Simulation summary

α-cristobalite SiO2(101) at a hydroxyl coverage of 4.9 nm⁻² (one OH per silanol Si), reaction O-H* + B(OiPr)3 → O-B(OiPr)2* + iPrOH (first ligand exchange), simulation cell of area 1.63 nm² / rev-vdW-DF2//r2SCAN+rVV10 (remark: not checked against measurements) / pre-reaction adsorption energy (negative = energetically favorable): -0.94 eV / energy of the separated products relative to the separated reactants: -0.50 eV / reaction energy from isolated reactants to adsorbed products (before desorption): -1.12 eV / desorption energy of the gaseous byproduct: 0.62 eV
H-covered Si(100)-(2×1) at 1 ML (one H per dimer atom), reaction Si-H* + V(NMe2)4 → Si-V(NMe2)3* + HNMe2 (ligand exchange on a hydrogen-ended surface), surface supercell of 1.18 nm² / r2SCAN+rVV10 (remark: not checked against measurements) / ΔE_ads before reaction (negative if bound): -0.65 eV / overall reaction energy, from separated reactants to separated products: -0.16 eV / reaction energy from separated reactants to adsorbed products, before desorption: -0.13 eV / desorption energy E_des (gaseous product): -0.03 eV
Ge(100)-(2×1), with one Br on each dimer atom, etch step (*Ge)2(*GeBr)GeBr + Br(g) → Ge-Br-Ge, with the radical bridging the two atoms whose bond has parted (Br• breaking the Ge-Ge dimer bond), 1.28 nm² cell / r2SCAN+rVV10 (remark: not checked against measurements; its electronic state is in doubt; without the halogen atom's spin-orbit coupling) / adsorption energy of the reactant in the initial state, negative when bound: -0.40 eV
bare β-Si3N4(0001), reaction ZrCp(NMe2)3 → Zr(C5H5)(NMe2)2* + NMe2* (dissociative adsorption), simulation cell of area 1.50 nm² / HSE06-D3(BJ)//r2SCAN+rVV10 (remark: not checked against measurements) / pre-reaction adsorption energy (negative = energetically favorable): -6.96 eV / ΔE from reactants at infinite separation to product: -6.14 eV